First-principles data

Calculations on RbTaAs2 (space group I-42d) with HSE06 (remark: without LO-TO splitting) yield a highest-frequency Γ mode without LO–TO splitting of 313 cm-1. With PET-OMat-S+D3(BJ) (machine-learned potential), we obtain for InSbS3 (space group Cmc21) (+2.4% uniaxial strain along [010]) (remark: without LO-TO splitting) a highest-frequency Γ mode without LO–TO splitting of 315 cm-1. Calculations on defect chalcopyrite CdGa2Se4 (space group I-4) with PET-OMat-S (machine-learned potential) yield a formation energy per atom of -0.6 eV atom⁻¹. With LDA, we obtain for Al3As2Sb (space group I-4m2) a hole conductivity effective mass (directional harmonic mean) of 0.213 mₑ. With r²SCAN, we obtain for Sr3Sc2O5Se (space group P4/mmm) (remark: doubtful: two programs disagree under PBEsol) a ne − no of -0.005. With WC, we obtain for Sr3CaCu2 (space group P4/mmm) a volume of 31 Å³ per atom. Calculations on MnNiPdS6 (space group P312) with rVV10 (remark: not the ground state; doubtful: it relaxed to a cell whose proportions differ from the given one's by over 8%) yield a bulk modulus B of 52 GPa. Calculations on Al2In2N2PAs (space group P1) with LDA yield a ΔH_mix relative to In4N2PAs (I-4) and Al4N2PAs (I-4) of -15.22 meV atom⁻¹. Calculations on SrMg3O4 (space group Pm-3m) with HSE06+BSE yield a n at 589 nm including e–h interaction of 1.972. In experiments on unstrained ZrS3 (monoclinic, P21/m), the optical gap is 2.17 eV (single crystal, optical transmission). Calculations on ZrS3 (space group P21/m) (-3.6% biaxial strain in the (001) plane) with r²SCAN+rVV10 yield a theoretical band gap of 0.9 eV. Calculations on RbKLi2Te2 (space group P4mm) with r²SCAN+D3(BJ) (remark: doubtful: it includes the strain energy of another functional's geometry) yield a formation energy per atom of -1.3 eV atom⁻¹. With HSE06, we obtain for Ba4PdP (space group P2/m) (remark: doubtful: the cell may not be fully relaxed) a highest zone-center phonon frequency of the computed cell of 207.2 cm-1. With PBE0, we obtain for In2Ga3AsSb4 (space group R3m) a theoretical direct gap Eg,dir of 0.761 eV. With PET-OMat-S (machine-learned potential), we obtain for CuBS2 (space group I-42d) a volume of 14 Å³ per atom. Calculations on HfWSe2Te2 (space group P-6m2) with optB88-vdW yield a volume of 25 Å³ per atom. With PBEsol+SOC, we obtain for Nb2Al (space group I4/mmm) (lattice parameters set to Nb2In values) a lowest zone-centre optic mode frequency (negative when imaginary) of 159.4 cm-1.